{"compound": "GaZn2Nb (113) surface", "space_group": "P4_2/mmc, no. 131", "method": "r2SCAN", "E_vac − E_F [eV]": 4.32}
{"compound": "Ag3Mn (110) surface", "space_group": "P4/nmm, no. 129", "method": "r2SCAN", "E_vac − E_F [eV]": 4.11}
{"compound": "AlLa2I3 (001) surface", "space_group": "P2_1/c, no. 14", "method": "r2SCAN", "E_vac − E_F [eV]": 3.80}
{"compound": "InRhMg (30-32) surface", "space_group": "P-62m, no. 189", "method": "r2SCAN", "E_vac − E_F [eV]": 4.09}
{"compound": "InMg2Ac (311) surface", "space_group": "Fm-3m, no. 225", "method": "PBEsol", "E_vac − E_F [eV]": 3.22}
{"compound": "L10 MnGa", "space_group": "P4/mmm", "system": "(201) surface", "method": "r2SCAN", "E_vac − E_F [eV]": 4.33}
{"compound": "Re4W3Al4NaO27 (10-1) surface", "space_group": "P2_1, no. 4", "method": "r2SCAN", "E_vac − E_F [eV]": 5.34}
{"compound": "GaZr2C (10-10) surface", "space_group": "P6_3/mmc, no. 194", "method": "r2SCAN", "E_vac − E_F [eV]": 3.35}
{"compound": "Ru2TiSc (110) surface", "space_group": "Fm-3m, no. 225", "method": "PBEsol", "E_vac − E_F [eV]": 4.25}
{"compound": "TaMo2", "space_group": "P-3m1", "system": "(10-10) surface", "method": "r2SCAN", "E_vac − E_F [eV]": 3.94}
{"compound": "Sn4InSr (103) surface", "space_group": "Immm, no. 71", "method": "r2SCAN", "E_vac − E_F [eV]": 3.73}
{"compound": "Al3Ir5 (104) surface", "space_group": "P4/mmm, no. 123", "method": "r2SCAN", "E_vac − E_F [eV]": 5.17}